Calculated properties

According to PBE+D3(BJ), a sheet of ordered AlSe<sub>0.5</sub>S<sub>0.5</sub> (R3m) (2 layers) has a calculated energy gap of 1.70 eV.

According to DFT-LDA, a (100)-oriented ordered Sn<sub>0.25</sub>Si<sub>0.75</sub> surface (Pmma) (6.0 Å film, hydrogen-capped) has an electron affinity χ of 3.67 eV.

According to r2SCAN+D4, a sheet of In3GaTe2Se2 (Cm) (1 layer) (remark: doubtful: it includes the strain energy of another functional's geometry) has a ΔH<sub>f</sub> of -0.48 eV/atom.

According to PBE+D3(BJ), ordered Ga<sub>0.5</sub>Al<sub>0.5</sub>Sb<sub>0.5</sub>P<sub>0.5</sub> (P3m1) has an atomic volume of 24.6 A^3/atom.

At the DFT (PBEsol) level, a sheet of Hf<sub>2</sub>O<sub>5</sub>SSn (remark: doubtful) shows an ionization potential (IP) of 5.76 eV.

At the PET-MAD-S 1.6+D3(BJ) (machine-learned potential) level, SSe<sub>3</sub>SnZr (Cm) shows an isotropic shear modulus μ (Hill approximation) of 19.11 GPa, a modulus of elasticity (Hill average) of 48.01 GPa and a Voigt-Reuss-Hill Poisson ratio ν<sub>VRH</sub> of 0.256.

At the PBE+D3(BJ) level, a (110)-oriented Ge<sub>2</sub>N<sub>2</sub>O surface (Imm2) (11.8 Å film) shows a calculated energy gap of 1.69 eV.

According to r2SCAN meta-GGA, Mo<sub>2</sub>TaW (Cmm2) has a ΔH<sub>f</sub> of -0.07 eV/atom.